Simulation summary

Calculations on an O atom (of a hydroxyl; neighbours Ga at 1.92 Å (which has 4 O), Zn at 1.96 Å (4 O), Zn at 2.39 Å (5 O); H at 0.974 Å; 0.97 Å from the defect) at interstitial H (charge +1; as a hydroxyl; nearest metals Zn at 2.3 Å, Ga at 2.4 Å, Zn at 2.8 Å, Zn at 2.9 Å and Zn at 3.1 Å) in amorphous InGaZnO4 of low density (5.53 g/cm³) with r2SCAN with a full core hole (remark: such values missed their lab check; a learned potential made the glass) yield a defect-induced shift of the same atom's O K-edge onset of 1.81 eV and an O K-edge XAS centroid shift vs. the same atom in the defect-free structure of 0.64 eV.